First-principles data

r2SCAN on HSE06 geometries run on wurtzite GaN, nitrogen vacancy, charge +2, spin 1/2, about C3v symmetry, nucleus: Ga with 3 N at 1.89 to 1.90 Å, with the most spin, mean of 3 alike (remark: this charge is never the stable one; the isotropic part lacks core polarization; in a test radical the isotropic part was over 25% off the all-electron value) finished: A_iso(⁶⁹Ga) = 79.6 MHz, b(⁶⁹Ga) (axial hf term, A∥ = a + 2b) = 27.8 MHz
PBEsol on HSE06 geometries run on ZnGaInO4 in P2/m, no. 10, fluorine–fluorine defect pair (F_O–F_i), Ga and Zn ordered in rows, charge +2, spin 1, on the O site with 2 Ga and 2 Zn at a mean 1.99 Å, about C1 symmetry, nucleus: Ga with 5 O at 1.87 to 2.07 Å, 1.94 Å from the atom with the most spin (remark: the defect's images may have set the spin's place; the isotropic part lacks core polarization) finished: A_iso(⁶⁹Ga) = -25.5 MHz, b(⁶⁹Ga) (axial hf term, A∥ = a + 2b) = 0.25 MHz
PBEsol on HSE06 geometries run on β-Ga2O3, interstitial oxygen, charge +1, spin 1/2, about C1 symmetry, nucleus: Ga with 6 O at 1.92 to 2.06 Å, 2.94 Å from the atom with the most spin (remark: the isotropic part lacks core polarization) finished: A_iso(⁶⁹Ga) = -22.9 MHz, b(⁶⁹Ga) (axial hf term, A∥ = a + 2b) = 0.11 MHz